tin germanide Sn<sub>2</sub>Ge (Pnna, #52), temperature: 300 by Boltzmann equation in PET-MAD, on a structure that the potential relaxed and DFT didn't => proportion of lattice thermal conductivity due to interband phonon tunnelling at 300 K (Boltzmann transport, machine-learned interatomic potential) 1.52 %, 4ph share of the total scattering rate of heat-carrying phonons at 300 K (phonon BTE with an ML potential) 10.7 %, κ-weighted median phonon MFP (MLIP, BTE, 300 K) 385.9 nm, a-axis lattice thermal conductivity at 300 K (BTE, machine-learned potential) 8.45 W/mK, MLIP-based phonon thermal conductivity in the b direction at 300 K from Boltzmann transport theory 11.66 W/mK, phonon thermal conductivity along the c axis at 300 K from the BTE with an ML potential 11.09 W/mK
MgH2 (P-31m), temperature: 300 by Boltzmann equation in PET-MAD, on a structure that the potential relaxed and DFT didn't => proportion of lattice thermal conductivity due to interband phonon tunnelling at 300 K (Boltzmann transport, machine-learned interatomic potential) 1.22 %, 4ph share of the total scattering rate of heat-carrying phonons at 300 K (phonon BTE with an ML potential) 6.4 %, κ-weighted median phonon MFP (MLIP, BTE, 300 K) 54.8 nm, a-axis lattice thermal conductivity at 300 K (BTE, machine-learned potential) 18.43 W/mK, MLIP-based phonon thermal conductivity in the b direction at 300 K from Boltzmann transport theory 18.43 W/mK, phonon thermal conductivity along the c axis at 300 K from the BTE with an ML potential 18.21 W/mK
Ba3LaAlSiO8 (Pc), temperature: 300 by Boltzmann equation in PET-MAD, on a structure that the potential relaxed and DFT didn't => proportion of lattice thermal conductivity due to interband phonon tunnelling at 300 K (Boltzmann transport, machine-learned interatomic potential) 35.81 %, 4ph share of the total scattering rate of heat-carrying phonons at 300 K (phonon BTE with an ML potential) 10.8 %, κ-weighted median phonon MFP (MLIP, BTE, 300 K) 10.2 nm, a-axis lattice thermal conductivity at 300 K (BTE, machine-learned potential) 1.13 W/mK, MLIP-based phonon thermal conductivity in the b direction at 300 K from Boltzmann transport theory 1.31 W/mK, phonon thermal conductivity along the c axis at 300 K from the BTE with an ML potential 0.98 W/mK
actinium tantalum oxide AcTaO<sub>4</sub> (P2<sub>1</sub>/c, #14), temperature: 300 by Boltzmann equation in PET-MAD, on a structure that the potential relaxed and DFT didn't => proportion of lattice thermal conductivity due to interband phonon tunnelling at 300 K (Boltzmann transport, machine-learned interatomic potential) 18.49 %, 4ph share of the total scattering rate of heat-carrying phonons at 300 K (phonon BTE with an ML potential) 4.6 %, κ-weighted median phonon MFP (MLIP, BTE, 300 K) 10.8 nm, a-axis lattice thermal conductivity at 300 K (BTE, machine-learned potential) 1.95 W/mK, MLIP-based phonon thermal conductivity in the b direction at 300 K from Boltzmann transport theory 2.35 W/mK, phonon thermal conductivity along the c axis at 300 K from the BTE with an ML potential 3.33 W/mK
IrPTe (Pbca, #61), temperature: 300 by Boltzmann equation in PET-MAD, on a structure that the potential relaxed and DFT didn't => proportion of lattice thermal conductivity due to interband phonon tunnelling at 300 K (Boltzmann transport, machine-learned interatomic potential) 0.85 %, 4ph share of the total scattering rate of heat-carrying phonons at 300 K (phonon BTE with an ML potential) 6.5 %, κ-weighted median phonon MFP (MLIP, BTE, 300 K) 125.3 nm, a-axis lattice thermal conductivity at 300 K (BTE, machine-learned potential) 30.33 W/mK, MLIP-based phonon thermal conductivity in the b direction at 300 K from Boltzmann transport theory 31.93 W/mK, phonon thermal conductivity along the c axis at 300 K from the BTE with an ML potential 19.92 W/mK
copper beryllium aluminum telluride CuBe<sub>2</sub>AlTe<sub>4</sub> (I-4, #82), temperature: 300 by Boltzmann equation in PET-MAD, on a structure that the potential relaxed and DFT didn't => proportion of lattice thermal conductivity due to interband phonon tunnelling at 300 K (Boltzmann transport, machine-learned interatomic potential) 0.32 %, 4ph share of the total scattering rate of heat-carrying phonons at 300 K (phonon BTE with an ML potential) 11.2 %, κ-weighted median phonon MFP (MLIP, BTE, 300 K) 214.2 nm, a-axis lattice thermal conductivity at 300 K (BTE, machine-learned potential) 17.90 W/mK, MLIP-based phonon thermal conductivity in the b direction at 300 K from Boltzmann transport theory 17.90 W/mK, phonon thermal conductivity along the c axis at 300 K from the BTE with an ML potential 16.10 W/mK
rubidium lutetium oxide RbLuO<sub>2</sub> (R-3m, #166), temperature: 300 by Boltzmann equation in PET-MAD, on a structure that the potential relaxed and DFT didn't => proportion of lattice thermal conductivity due to interband phonon tunnelling at 300 K (Boltzmann transport, machine-learned interatomic potential) 1.55 %, 4ph share of the total scattering rate of heat-carrying phonons at 300 K (phonon BTE with an ML potential) 13.4 %, κ-weighted median phonon MFP (MLIP, BTE, 300 K) 23.1 nm, a-axis lattice thermal conductivity at 300 K (BTE, machine-learned potential) 11.15 W/mK, MLIP-based phonon thermal conductivity in the b direction at 300 K from Boltzmann transport theory 11.15 W/mK, phonon thermal conductivity along the c axis at 300 K from the BTE with an ML potential 5.65 W/mK
Si<sub>3</sub>P<sub>4</sub> (C2/m, #12), temperature: 300 by Boltzmann equation in PET-MAD, on a structure that the potential relaxed and DFT didn't => proportion of lattice thermal conductivity due to interband phonon tunnelling at 300 K (Boltzmann transport, machine-learned interatomic potential) 0.38 %, 4ph share of the total scattering rate of heat-carrying phonons at 300 K (phonon BTE with an ML potential) 7.8 %, κ-weighted median phonon MFP (MLIP, BTE, 300 K) 163.3 nm, a-axis lattice thermal conductivity at 300 K (BTE, machine-learned potential) 10.70 W/mK, MLIP-based phonon thermal conductivity in the b direction at 300 K from Boltzmann transport theory 59.01 W/mK, phonon thermal conductivity along the c axis at 300 K from the BTE with an ML potential 15.85 W/mK
CuRhO2 (R-3m), temperature: 300 by Boltzmann equation in PET-MAD, on a structure that the potential relaxed and DFT didn't => proportion of lattice thermal conductivity due to interband phonon tunnelling at 300 K (Boltzmann transport, machine-learned interatomic potential) 0.24 %, 4ph share of the total scattering rate of heat-carrying phonons at 300 K (phonon BTE with an ML potential) 22.3 %, κ-weighted median phonon MFP (MLIP, BTE, 300 K) 54.2 nm, a-axis lattice thermal conductivity at 300 K (BTE, machine-learned potential) 47.30 W/mK, MLIP-based phonon thermal conductivity in the b direction at 300 K from Boltzmann transport theory 47.30 W/mK, phonon thermal conductivity along the c axis at 300 K from the BTE with an ML potential 49.77 W/mK
gold actinium oxide AuAcO<sub>2</sub> (R-3m, #166), temperature: 300 by Boltzmann equation in PET-MAD, on a structure that the potential relaxed and DFT didn't => proportion of lattice thermal conductivity due to interband phonon tunnelling at 300 K (Boltzmann transport, machine-learned interatomic potential) 0.94 %, 4ph share of the total scattering rate of heat-carrying phonons at 300 K (phonon BTE with an ML potential) 12.2 %, κ-weighted median phonon MFP (MLIP, BTE, 300 K) 92.2 nm, a-axis lattice thermal conductivity at 300 K (BTE, machine-learned potential) 10.14 W/mK, MLIP-based phonon thermal conductivity in the b direction at 300 K from Boltzmann transport theory 10.14 W/mK, phonon thermal conductivity along the c axis at 300 K from the BTE with an ML potential 13.54 W/mK
BaLa<sub>3</sub>BiSi<sub>3</sub>O<sub>13</sub> (P2<sub>1</sub>, #4), temperature: 300 by Boltzmann equation in PET-MAD, on a structure that the potential relaxed and DFT didn't => proportion of lattice thermal conductivity due to interband phonon tunnelling at 300 K (Boltzmann transport, machine-learned interatomic potential) 61.55 %, 4ph share of the total scattering rate of heat-carrying phonons at 300 K (phonon BTE with an ML potential) 18.0 %, κ-weighted median phonon MFP (MLIP, BTE, 300 K) 1.6 nm, a-axis lattice thermal conductivity at 300 K (BTE, machine-learned potential) 0.79 W/mK, MLIP-based phonon thermal conductivity in the b direction at 300 K from Boltzmann transport theory 0.82 W/mK, phonon thermal conductivity along the c axis at 300 K from the BTE with an ML potential 0.79 W/mK
potassium sodium nickel oxide K<sub>2</sub>NaNi<sub>3</sub>O<sub>6</sub> (P-1, #2), temperature: 300 by Boltzmann equation in PET-OMat, on a structure that the potential relaxed and DFT didn't => proportion of lattice thermal conductivity due to interband phonon tunnelling at 300 K (Boltzmann transport, machine-learned interatomic potential) 41.00 %, 4ph share of the total scattering rate of heat-carrying phonons at 300 K (phonon BTE with an ML potential) 13.0 %, κ-weighted median phonon MFP (MLIP, BTE, 300 K) 7.3 nm, a-axis lattice thermal conductivity at 300 K (BTE, machine-learned potential) 3.16 W/mK, MLIP-based phonon thermal conductivity in the b direction at 300 K from Boltzmann transport theory 1.00 W/mK, phonon thermal conductivity along the c axis at 300 K from the BTE with an ML potential 3.00 W/mK
LiLuZnP2 (P3m1), temperature: 300 by Boltzmann equation in PET-MAD, on a structure that the potential relaxed and DFT didn't => proportion of lattice thermal conductivity due to interband phonon tunnelling at 300 K (Boltzmann transport, machine-learned interatomic potential) 1.05 %, 4ph share of the total scattering rate of heat-carrying phonons at 300 K (phonon BTE with an ML potential) 8.3 %, κ-weighted median phonon MFP (MLIP, BTE, 300 K) 77.9 nm, a-axis lattice thermal conductivity at 300 K (BTE, machine-learned potential) 8.41 W/mK, MLIP-based phonon thermal conductivity in the b direction at 300 K from Boltzmann transport theory 8.41 W/mK, phonon thermal conductivity along the c axis at 300 K from the BTE with an ML potential 6.53 W/mK
LiIn<sub>2</sub>PTeS (Imm2, #44), temperature: 300 by Boltzmann equation in PET-MAD, on a structure that the potential relaxed and DFT didn't => proportion of lattice thermal conductivity due to interband phonon tunnelling at 300 K (Boltzmann transport, machine-learned interatomic potential) 0.45 %, 4ph share of the total scattering rate of heat-carrying phonons at 300 K (phonon BTE with an ML potential) 15.5 %, κ-weighted median phonon MFP (MLIP, BTE, 300 K) 124.8 nm, a-axis lattice thermal conductivity at 300 K (BTE, machine-learned potential) 16.48 W/mK, MLIP-based phonon thermal conductivity in the b direction at 300 K from Boltzmann transport theory 15.37 W/mK, phonon thermal conductivity along the c axis at 300 K from the BTE with an ML potential 5.09 W/mK
mercury beryllium telluride HgBe<sub>4</sub>Te<sub>5</sub> (I-4m2, #119), temperature: 300 by Boltzmann equation in PET-MAD, on a structure that the potential relaxed and DFT didn't => proportion of lattice thermal conductivity due to interband phonon tunnelling at 300 K (Boltzmann transport, machine-learned interatomic potential) 1.72 %, 4ph share of the total scattering rate of heat-carrying phonons at 300 K (phonon BTE with an ML potential) 9.6 %, κ-weighted median phonon MFP (MLIP, BTE, 300 K) 35.8 nm, a-axis lattice thermal conductivity at 300 K (BTE, machine-learned potential) 7.71 W/mK, MLIP-based phonon thermal conductivity in the b direction at 300 K from Boltzmann transport theory 7.71 W/mK, phonon thermal conductivity along the c axis at 300 K from the BTE with an ML potential 2.50 W/mK
ordered Sr<sub>0.5</sub>Ca<sub>0.5</sub>O (R-3m, #166), temperature: 300, grain: 20 by Boltzmann equation in PET-MAD, on a structure that the potential relaxed and DFT didn't => proportion of lattice thermal conductivity due to interband phonon tunnelling at 300 K (Boltzmann transport, machine-learned interatomic potential) 2.78 %, 4ph share of the total scattering rate of heat-carrying phonons at 300 K (phonon BTE with an ML potential) 7.8 %, κ-weighted median phonon MFP (MLIP, BTE, 300 K) 26.9 nm, a-axis lattice thermal conductivity at 300 K (BTE, machine-learned potential) 8.32 W/mK, MLIP-based phonon thermal conductivity in the b direction at 300 K from Boltzmann transport theory 8.32 W/mK, phonon thermal conductivity along the c axis at 300 K from the BTE with an ML potential 7.79 W/mK
Sr<sub>3</sub>MgZn<sub>2</sub>Mn<sub>2</sub>Pt<sub>4</sub>O<sub>18</sub> (C2/m, #12), temperature: 300 by Boltzmann equation in PET-OMat, on a structure that the potential relaxed and DFT didn't => proportion of lattice thermal conductivity due to interband phonon tunnelling at 300 K (Boltzmann transport, machine-learned interatomic potential) 7.07 %, 4ph share of the total scattering rate of heat-carrying phonons at 300 K (phonon BTE with an ML potential) 5.7 %, κ-weighted median phonon MFP (MLIP, BTE, 300 K) 18.6 nm, a-axis lattice thermal conductivity at 300 K (BTE, machine-learned potential) 6.51 W/mK, MLIP-based phonon thermal conductivity in the b direction at 300 K from Boltzmann transport theory 6.89 W/mK, phonon thermal conductivity along the c axis at 300 K from the BTE with an ML potential 1.96 W/mK
Al<sub>2</sub>Si<sub>2</sub>O<sub>7</sub> (C2/c, #15), temperature: 300 by Boltzmann equation in PET-MAD, on a structure that the potential relaxed and DFT didn't => proportion of lattice thermal conductivity due to interband phonon tunnelling at 300 K (Boltzmann transport, machine-learned interatomic potential) 3.22 %, 4ph share of the total scattering rate of heat-carrying phonons at 300 K (phonon BTE with an ML potential) 8.0 %, κ-weighted median phonon MFP (MLIP, BTE, 300 K) 86.6 nm, a-axis lattice thermal conductivity at 300 K (BTE, machine-learned potential) 16.81 W/mK, MLIP-based phonon thermal conductivity in the b direction at 300 K from Boltzmann transport theory 16.79 W/mK, phonon thermal conductivity along the c axis at 300 K from the BTE with an ML potential 16.05 W/mK
lanthanum copper oxide LaCu<sub>2</sub>O<sub>4</sub> (Cmmm, #65), temperature: 300 by Boltzmann equation in PET-MAD, on a structure that the potential relaxed and DFT didn't => proportion of lattice thermal conductivity due to interband phonon tunnelling at 300 K (Boltzmann transport, machine-learned interatomic potential) 2.65 %, 4ph share of the total scattering rate of heat-carrying phonons at 300 K (phonon BTE with an ML potential) 5.8 %, κ-weighted median phonon MFP (MLIP, BTE, 300 K) 24.6 nm, a-axis lattice thermal conductivity at 300 K (BTE, machine-learned potential) 14.94 W/mK, MLIP-based phonon thermal conductivity in the b direction at 300 K from Boltzmann transport theory 7.35 W/mK, phonon thermal conductivity along the c axis at 300 K from the BTE with an ML potential 6.55 W/mK
magnesium palladium oxide MgPdO<sub>3</sub> (R-3, #148), temperature: 300 by Boltzmann equation in PET-MAD, on a structure that the potential relaxed and DFT didn't => proportion of lattice thermal conductivity due to interband phonon tunnelling at 300 K (Boltzmann transport, machine-learned interatomic potential) 1.17 %, 4ph share of the total scattering rate of heat-carrying phonons at 300 K (phonon BTE with an ML potential) 4.1 %, κ-weighted median phonon MFP (MLIP, BTE, 300 K) 70.3 nm, a-axis lattice thermal conductivity at 300 K (BTE, machine-learned potential) 22.52 W/mK, MLIP-based phonon thermal conductivity in the b direction at 300 K from Boltzmann transport theory 22.52 W/mK, phonon thermal conductivity along the c axis at 300 K from the BTE with an ML potential 16.10 W/mK
PbHfGe<sub>2</sub>Te<sub>6</sub> (R3, #146), temperature: 300 by Boltzmann equation in PET-MAD, on a structure that the potential relaxed and DFT didn't => proportion of lattice thermal conductivity due to interband phonon tunnelling at 300 K (Boltzmann transport, machine-learned interatomic potential) 2.00 %, 4ph share of the total scattering rate of heat-carrying phonons at 300 K (phonon BTE with an ML potential) 8.0 %, κ-weighted median phonon MFP (MLIP, BTE, 300 K) 62.1 nm, a-axis lattice thermal conductivity at 300 K (BTE, machine-learned potential) 3.00 W/mK, MLIP-based phonon thermal conductivity in the b direction at 300 K from Boltzmann transport theory 3.00 W/mK, phonon thermal conductivity along the c axis at 300 K from the BTE with an ML potential 0.61 W/mK
lanthanum oxide La<sub>2</sub>O<sub>3</sub> (P-3m1, #164), temperature: 300 by Boltzmann equation in PET-MAD, on a structure that the potential relaxed and DFT didn't => proportion of lattice thermal conductivity due to interband phonon tunnelling at 300 K (Boltzmann transport, machine-learned interatomic potential) 7.52 %, 4ph share of the total scattering rate of heat-carrying phonons at 300 K (phonon BTE with an ML potential) 14.2 %, κ-weighted median phonon MFP (MLIP, BTE, 300 K) 7.6 nm, a-axis lattice thermal conductivity at 300 K (BTE, machine-learned potential) 3.88 W/mK, MLIP-based phonon thermal conductivity in the b direction at 300 K from Boltzmann transport theory 3.88 W/mK, phonon thermal conductivity along the c axis at 300 K from the BTE with an ML potential 3.17 W/mK
lutetium yttrium carbide Lu<sub>2</sub>Y<sub>2</sub>C<sub>3</sub> (I2<sub>1</sub>3, #199), temperature: 300 by Boltzmann equation in PET-MAD, on a structure that the potential relaxed and DFT didn't => proportion of lattice thermal conductivity due to interband phonon tunnelling at 300 K (Boltzmann transport, machine-learned interatomic potential) 28.26 %, 4ph share of the total scattering rate of heat-carrying phonons at 300 K (phonon BTE with an ML potential) 21.4 %, κ-weighted median phonon MFP (MLIP, BTE, 300 K) 2.8 nm, a-axis lattice thermal conductivity at 300 K (BTE, machine-learned potential) 1.70 W/mK, MLIP-based phonon thermal conductivity in the b direction at 300 K from Boltzmann transport theory 1.70 W/mK, phonon thermal conductivity along the c axis at 300 K from the BTE with an ML potential 1.70 W/mK
hafnium molybdenum oxide HfMo<sub>3</sub>O<sub>8</sub> (P3m1, #156), temperature: 300 by Boltzmann equation in PET-MAD, on a structure that the potential relaxed and DFT didn't => proportion of lattice thermal conductivity due to interband phonon tunnelling at 300 K (Boltzmann transport, machine-learned interatomic potential) 2.24 %, 4ph share of the total scattering rate of heat-carrying phonons at 300 K (phonon BTE with an ML potential) 3.1 %, κ-weighted median phonon MFP (MLIP, BTE, 300 K) 54.1 nm, a-axis lattice thermal conductivity at 300 K (BTE, machine-learned potential) 12.07 W/mK, MLIP-based phonon thermal conductivity in the b direction at 300 K from Boltzmann transport theory 12.07 W/mK, phonon thermal conductivity along the c axis at 300 K from the BTE with an ML potential 10.04 W/mK